Simulation summary

Within ωB97M-V//PBE0-D3(BJ), the gas-phase reaction ScCp2(OEt) → ScCp2 + OEt (remark: not checked against measurements; unsure, as CCSD(T) disagrees) is found to have a reaction enthalpy for bond cleavage at 298 K of 429.6 kJ mol⁻¹, a ΔG (298 K, 1 bar) of 371 kJ mol⁻¹, a ΔG (500 K, 1 bar) of 330 kJ mol⁻¹ and a ΔG (700 K, 1 bar) of 290 kJ mol⁻¹.
Al_Hf–V_Hf defect complex in intermetallic HfAl (Cmcm) was studied in r2SCAN (remark: not checked against measurements; its lowest form is Al vacancy plus 2 × Al on Hf's site; a lower path may exist), where its activation volume for migration along the a axis equals 7.1 Å3, its Vineyard attempt frequency along a equals 1.5 THz and its magnitude of the imaginary frequency at the saddle point for migration along a equals 1.6 THz.
adsorbed HfI4 on alpha-cristobalite SiO2(101), 4.9 single SiOH/nm² (associative (non-dissociative) adsorption at 0.61 nm⁻²) was studied in r2SCAN+rVV10, where its deformation energy of the surface equals 0.32 eV, its adsorbate deformation energy equals 0.47 eV, its adsorbate-surface interaction energy E_int at the adsorbed geometry equals -1.84 eV, its nonlocal dispersion contribution to the adsorption energy equals -0.45 eV, its adsorption ΔZPE equals 0.01 eV and its largest harmonic wavenumber of the adsorbed species equals 205 cm^-1.
Within r2SCAN + SOC + Boltzmann transport with a constant relaxation time, intermetallic Rh2Ga9 (P21/c) (DFT-r2SCAN optimised structure, b0 < a0 < c0) (remark: the same calculation in r2SCAN missed its lab check on Hall coefficients for a constant mean free path) is found to have an orientation-averaged normal Hall coefficient at 295 K (low field, negative for n-type conduction) of 2.18 ×10⁻¹⁰ m³/C.
the Σ17 (410)[001] symmetric tilt grain boundary in fluorite CoSi2 was studied in PBEsol (remark: not checked against measurements; may include another fault beside the boundary; a lower structure may exist), where its work of separation equals 3.59 J m⁻².
the net deposition reaction NbCl5 (g) + 13⁄4 SiH4 (g) -> NbSi2 (s) + 5⁄4 SiCl4 (g) + 13⁄2 H2 (g) was studied in ωB97M-V with measured sublimation enthalpies and rev-vdW-DF2's formation energy of the solid (remark: this method missed its lab check), where its heat of reaction at 298 K (ΔH) equals -3.81 eV.
the gas-phase reaction between MoOF4 and SiCl3 yielding MoOF3 and SiCl3F by abstraction was studied in ωB97X-D3(BJ), where its transition-state entropy at 298 K and 1 bar (relative to the separated reactants, doublet path) equals -165.6 J/(mol K) and its zero-point contribution to the transition-state enthalpy (relative to the separated reactants, doublet path) equals 0.1 kJ/mol.
A freestanding (100) thin film (t = 0.22 nm) of cobalt monosilicide (P213) (4 atomic planes, top and bottom Co/Si-terminated and truncated 0.87 Å above the next Co/Si plane) was studied in PBEsol on rescaled r2SCAN geometries (remark: not checked against measurements; the relaxation wasn't fully converged), where its energy ΔE above the bulk crystalline phase (T = 0 K) equals 1.337 eV per atom and its (E − E_bulk)/A at 0 K (A the nominal surface area) equals 2.23 J m⁻².